DFT results

Task: estimate the DD-PBE0 on HSE06 geometries result for W substituting for Hf complexed with Zr substituting for Hf in monoclinic hafnium(IV) oxide (P21/c) (charge 0, spin 1, about C1 symmetry, nucleus: Hf with 7 O at 2.05 to 2.24 Å, 3.42 Å from the atom with the most spin) (remark: hardly checked against measurements for such a metal; the isotropic part lacks core polarization).
Answer: ¹⁷⁷Hf Fermi contact hyperfine interaction 5.33 MHz and ¹⁷⁷Hf dipolar HFC A_dip (A∥ = A_iso + 2A_dip) 0.20 MHz